Calculated properties

At the r²SCAN+rVV10//rev-vdW-DF2 level, the reaction MoCp2Cl* → MoCp2* + Cl* on Mo(110) (remark: the same calculation in rev-vdW-DF2 missed its lab check; the barrier may be far too high, as the path may not begin at the reactant's lowest pose) shows an Ea from the adsorbed reactant of 0.69 eV.